Calculated properties

Task: estimate the r²SCAN ΔSCF on r²SCAN+rVV10 geometries result for a B atom (bonded to 3 F, and to O of the surface) of intact adsorbed BF3 on a-SiO₂ functionalized with OH at 4.1 groups/nm² (at a coverage of 0.69/nm²) (remark: its lab check passed, but had no case like this; one small patch, and a learned potential made the glass; the surface is metastable, as it has a lower form; at best metastable, as a reacted form is lower).
Answer: boron 1s ionisation energy referred to the adsorbate-free surface's vacuum level after calibration against a single measured line 200.70 eV